Simulation summary

r2SCAN gives a tin–tellurium defect pair (Sn_In–Te_As) in CuAu-I ordered InGaAs₂ (P4̄m2) (ordered mixed crystal) a binding energy Eb (> 0 is attractive) for Sn_In⁺¹ + Te_As⁺¹ ⇌ (Sn_In-Te_As)⁺² of -0.43 eV.
r²SCAN with HSE06 band edges predicts that cobalt on the tin site in rutile SnO₂ (growth conditions most conducive to defect formation) (remark: further charges may be stable) has a formation energy at the VBM for charge state +3 of 1.58 eV, a formation energy at the VBM for charge state +2 of 1.42 eV, a formation energy at the VBM for charge state +1 of 1.05 eV, a formation energy at the VBM for charge state 0 of 1.84 eV, a formation energy at the VBM for charge state -1 of 3.83 eV and a formation energy at the VBM for charge state -2 of 7.00 eV.
r2SCAN gives an isolated Zr solute atom in Y₅Si₄ (Pnma) (remark: it replaces Y; with a chemical potential of -0.44 eV for the replaced atom) an enthalpy of solution from the pure element of -0.51 eV.
HSE06 predicts that the (310) surface of K3O(NO2) (I4cm) (ending in K over K2O2, from the bulk band edges) has a CBM depth below vacuum of 1.5 eV.
r²SCAN+U gives 6H-A phase of Ba₃NiSb₂O₉ a hull distance of 0.0 meV atom⁻¹, a density of 6.66 g cm⁻³ and a DFT+SOC formation energy of -2.342 eV per atom. Experimentally, Ba3NiSb2O9 (hexagonal elpasolite, P63mc) has a density of 6.64 g/cm³.
r²SCAN with HSE06 band edges predicts that an interstitial hydrogen atom in SrY₂O₄ (Cmcm) (growth conditions most conducive to defect formation) has a ΔHf (EF = E_VBM + Eg/2) of 0.22 eV.
r2SCAN predicts that a random substitutional alloy of YNb₀.₁Ta₀.₉O₄ (C2/c) has a mean nearest-neighbour Nb–O distance of 1.89 Å and a mean nearest-neighbour Ta–O distance of 1.90 Å.
r²SCAN with HSE06 band edges gives silver on the mercury site in Hg₂P₂O₇·2H₂O (P1̄) (2i, frac. coords. 0.19 0.23 0.02, atomic μ fixed by the host's decomposition phases) a ΔHf (EF = E_VBM + Eg/2) of 0.88 eV.
r²SCAN with HSE06 band edges predicts that oxygen on the antimony site in half-Heusler YNiSb has an unpaired-spin count for q = +1 of 0.00 and an unpaired-spin count for q = 0 of 1.
r2SCAN gives the La₃Ni₂Ge₄ (010) surface (C2/m) (La₃Ni₂Ge₄ termination above La₃Ni₂Ge₄) an E_vac − EF of 3.5 eV.
HSE06 gives a vacancy of Hf next to interstitial H in monoclinic HfO2 (P21/c) (remark: the host may rearrange around v_Hf–H_i(-5); v_Hf–H_i(-5) may not be converged; v_Hf(-4) may not be converged) a binding energy Eb (> 0 is attractive) for Fermi level at the conduction band minimum of 0.02 eV.
r2SCAN gives the PrMoO₄Br (001) surface (P1̄) (Br termination above O, from the bulk band edges) (remark: 4f levels left out) a CBM depth below vacuum of 5.2 eV.
HSE06 gives interstitial iron diffusion in tetragonal SnO (q=+1, unpaired electrons: 3) an Em in the (0 0 1) plane of 0.43 eV.
r2SCAN gives an aluminum–phosphorus defect pair (Al_C–P_C) in cubic diamond (C) a minimum computed energy of the pair at 2.52 Å relative to the pair at its shortest separation (total charge 0) of -1.90 eV, a minimum computed energy of the pair at 2.95 Å relative to the pair at its shortest separation (total charge 0) of -1.59 eV and a minimum computed energy of the pair at 3.56 Å relative to the pair at its shortest separation (total charge 0) of -1.36 eV.
HSE06 predicts that nitrogen on the oxygen site in Bi₂₅GaO₃₉ (P1) (crystallographic site 1a located at 0.32, 0.53, 0.42) has a (+1/0) donor level above the valence band of 0.42 eV, a (+1/0) donor level below the conduction band of 3.01 eV, a (0/−1) acceptor level above the valence band of 0.92 eV and a (0/−1) acceptor level below the conduction band of 2.51 eV.
r2SCAN gives the rutile ZnF₂ (110) surface (F termination above Zn₂F₂) a surface energy per unit area of 0.6 J/m^2.